DFT results

Q: What does RPBE//rev-vdW-DF2 give for dissociation of adsorbed HBr into Br* and H* on Mo(110) at a Br precoverage of 6.2 nm⁻² (in-plane cell area 1.12 nm²) (remark: the saddle is mainly another motion than the bond's breaking)?
A: The ETS − E(separately adsorbed products) is 2.12 eV.